| Formula | Symmetry | System | Method | Result |
|---|---|---|---|---|
| ScTiCu₄Al₂ | P4/mmm, no. 123 | mercury-for-aluminum substitution (HgAl) (14-fold site), 1 in 8 | DFT (r2SCAN) | a-axis length 4.300 Å; unit cell dimension c 6.101 Å; average distance from the dopant site to its 14 nearest neighbors 2.883 Å; ΔV_atom/V_atom 1.064 % |
| orthorhombic GeS | Pnma, no. 62 | copper-for-germanium substitution (CuGe), 1 in 16 | r2SCAN+rVV10 | a-axis length 10.52 Å; unit-cell parameter b 3.578 Å; unit cell dimension c 4.479 Å; average distance from the dopant site to its 3 nearest neighbors 2.202 Å; ΔV_atom/V_atom -0.548 % |